DFT-r2SCAN predicts that a neutral Ba vacancy defect (12-fold site) in Ba2Ta2O7 in Cmcm (44-atom cell, μ_i = μ_i(pure element)) has a ΔE_f of 10.08 eV. DFT-r2SCAN predicts that a neutral C interstitial in LaAl2C2 in P-3m1 (30-atom cell, from the pure elements) has a ΔE_f of 2.23 eV. DFT-r2SCAN gives neutral interstitial C in ScAg3Al2 in P6_3/mmc (36-atom cell, μ_i = μ_i(pure element)) a ΔE_f of 0.36 eV. DFT-HSE06 predicts that the neutral Mg self-interstitial in MgAuF5 in P-1 (28-atom cell, μ_i = μ_i(pure element)) (remark: doubtful: it includes the strain energy of another functional's geometry) has a ΔE_f of -5.28 eV. MACE-MPA-0 (machine-learned potential) predicts that a neutral Zn-on-Mg antisite in Mg2CoZn3 in R-3m (24-atom cell, from the pure elements) has a ΔE_f of 0.42 eV. DFT-PBEsol predicts that a neutral Hf vacancy defect (site 2 of 3) in Hf5Zn in P4/mmm (24-atom host supercell, Zn-rich regime) has a ΔE_f of 2.14 eV. MS0 predicts that a neutral Cu antisite on the Cd site in stannite copper cadmium germanium sulfide (32-atom cell, μ_i = μ_i(pure element)) (remark: doubtful: it includes the strain energy of another functional's geometry) has a ΔE_f of 0.94 eV. r2SCAN+rVV10 gives a neutral Zr vacancy defect (12-fold site) in Zr3Co4Ge2Si2 in Immm (33-atom cell, μ_i = μ_i(pure element)) a ΔE_f of 4.68 eV. DFT-HSE06 predicts that a neutral Sb vacancy in RbLi2SbSe4 in I-42m (64-atom cell, from the pure elements) (remark: doubtful: it includes the strain energy of another functional's geometry) has a ΔE_f of 3.00 eV. BEEF-vdW predicts that a neutral Au vacancy defect in SrAuZnGa2 in I-4m2 (25-atom cell, μ_i = μ_i(pure element)) (remark: doubtful: it includes the strain energy of another functional's geometry) has a ΔE_f of 1.07 eV. DFT-HSE06 predicts that a neutral Co vacancy defect in CrCo2Ga in P4/mmm (32-atom cell, μ_i = μ_i(pure element)) (remark: doubtful: it includes the strain energy of another functional's geometry) has a ΔE_f of 1.14 eV. DFT-PBEsol predicts that a neutral Al interstitial in In3AlP4 in I-42m (32-atom cell, from the pure elements) has a ΔE_f of 2.87 eV. SevenNet-0 (machine-learned potential) gives a neutral W antisite on the Ru site in WRuCo2 in P4/mmm (32-atom cell, μ_i = μ_i(pure element)) a ΔE_f of 0.31 eV. r2SCAN+D3(BJ)-ATM gives a neutral In vacancy defect (next to 1 Ga and 3 S) in InGaSSe in R3m (32-atom cell, μ_i = μ_i(pure element)) (remark: doubtful: it includes the strain energy of another functional's geometry) a ΔE_f of 3.75 eV. BEEF-vdW predicts that a neutral La vacancy in La2Ir4GaAs3 in P-4m2 (30-atom cell, from the pure elements) (remark: doubtful: it includes the strain energy of another functional's geometry) has a ΔE_f of 3.97 eV. PET-MAD-S 1.6 (machine-learned potential) gives a neutral Ga vacancy in Pt2CuGa in I4/mmm (32-atom cell, from the pure elements) a ΔE_f of 2.67 eV. PET-MAD-S 1.6 (machine-learned potential) gives a neutral Au vacancy defect (site 3 of 3) in Ca6Au5Cu in Cmmm (36-atom cell, μ_i = μ_i(pure element)) a ΔE_f of 1.54 eV. AM05 gives neutral interstitial H in Sc3SiS2 in Immm (30-atom cell, μ_i = μ_i(pure element)) (remark: doubtful: it includes the strain energy of another functional's geometry) a ΔE_f of 0.32 eV. SOGGA gives a neutral O vacancy defect (site 3 of 3) in GeAl2O4 in Ama2 (42-atom cell, μ_i = μ_i(pure element)) (remark: doubtful: it includes the strain energy of another functional's geometry) a ΔE_f of 5.89 eV. DFT-r2SCAN predicts that a neutral O vacancy defect (next to 3 Rh and 1 Zn) in MgRh3Zn2O8 in R-3m (28-atom cell, μ_i = μ_i(pure element)) has a ΔE_f of 3.32 eV. DFT-r2SCAN gives a neutral Rh antisite on the S site in Rh3InPbS2 in R-3m (28-atom cell, μ_i = μ_i(pure element)) a ΔE_f of 2.87 eV. SevenNet-0+D3(BJ) (machine-learned potential) gives the neutral S self-interstitial in Rb2Zn2OS2 in C2/m (28-atom cell, μ_i = μ_i(pure element)) a ΔE_f of 1.02 eV. DFT-r2SCAN gives a neutral Al antisite on the Ni site in CoNiAl6 in R3m (32-atom cell, μ_i = μ_i(pure element)) (remark: doubtful: it includes the strain energy of another functional's geometry) a ΔE_f of -0.80 eV. DFT-r2SCAN predicts that a neutral Pt vacancy defect (site 2 of 5) in MoCrPt14 in P4/mmm (32-atom cell, μ_i = μ_i(pure element)) has a ΔE_f of 0.92 eV.